Calculated properties

vdW-DF-cx gives SrLaAg2Sb2 (space group P-3m1) a formation energy from the elements of -0.8 eV per atom. HSE06+D3 predicts that BClS (space group P2$_1$/m, No. 11) has an average distance from the Cl site to its first coordination shell of 1.757 Å. DFT-HSE06 gives RuV$_4$W (space group Cmmm, No. 65) ((001) biaxial strain, ε = -2%) a calculated bandgap of 0.0 eV. SOGGA predicts that AuIn$_2$Ir (space group Pmmm, No. 47) has a density of states N(E) averaged over approximately E$_F$ ± 0.2 eV of 0.402 states/eV per atom and a mean Fermi speed of 7.210 10⁵ m/s.